{"formula": "indium monophosphide (InP)", "sg": "#186", "case": "wurtzite structure, in tension along [2-1-10], other stresses relaxed", "xc": "DFT-r2SCAN", "In-P bond length (most elongated bond of this type) under a tensile strain of 12.5% [angstrom]": 2.667, "In-P bond length (most elongated bond of this type) under a tensile strain of 15% [angstrom]": 2.694, "In-P bond length (most elongated bond of this type) under a tensile strain of 17.5% [angstrom]": 2.721, "In-P bond length (most elongated bond of this type) under a tensile strain of 20% [angstrom]": 2.749, "In-P bond length (most elongated bond of this type) under a tensile strain of 22.5% [angstrom]": 2.777, "In-P bond length (most elongated bond of this type) under a tensile strain of 25% [angstrom]": 2.804}